[PBEsol] SrH2CdO2Cl2 (P3m1): average electron effective mass = 0.42 mₑ
[HLE16] cubic Cs2VMnF6 (Fm-3m, cubic) (remark: doubtful): average electron effective mass = 3.09 mₑ
[SCAN] tetragonal Al2GeTe (I-42d, tetragonal) (remark: doubtful): average electron effective mass = 0.33 mₑ
[r2SCAN] monoclinic Ag4Cd2Si2SeS7 (Pm, monoclinic): average electron effective mass = 0.21 mₑ
[optB88-vdW] monoclinic SnPb3STe2Se (Pm, monoclinic) (remark: doubtful: the gap is so narrow that the bands may be inverted): average electron effective mass = 0.48 mₑ
[r²SCAN+rVV10+SOC] YAgGe2S4 (P2/m) (remark: doubtful): average electron effective mass = 0.64 mₑ
[EV93] monoclinic Cd2GeO4 (C2/m, monoclinic): average electron effective mass = 0.19 mₑ [expt.: Cd2GeO4 (amorphous): electron mass 0.33 m_e]
[LDA] cubic TiIrZnAl (F-43m, cubic) (remark: doubtful: the gap is so narrow that the bands may be inverted): average electron effective mass = 1.21 mₑ
[r2SCAN] tetragonal Ag3H2F (I4/mmm, tetragonal) (remark: doubtful): average electron effective mass = 0.22 mₑ
[r²SCAN+rVV10] RbFeO6Cl (P312) (remark: doubtful): average electron effective mass = 4.97 mₑ
[HLE16] trigonal FrRbAg2Te2 (P-3m1, trigonal): average electron effective mass = 0.19 mₑ
[HSEsol] orthorhombic In4AlSb3As2 (Imm2, orthorhombic): average electron effective mass = 0.04 mₑ
[HSE06] monoclinic Cu2In2SeSTe2 (C2, monoclinic): average electron effective mass = 0.10 mₑ
[TASK] Cd2Pb2SeS3 (C2): average electron effective mass = 0.20 mₑ
[r²SCAN+D3(BJ)] monoclinic Rb2ZrF4Cl2 (C2/m, monoclinic): average electron effective mass = 5.13 mₑ
[vdW-DF2] monoclinic Al6C3TeS2 (C2, monoclinic) (remark: doubtful: the gap is so narrow that the bands may be inverted): average electron effective mass = 0.26 mₑ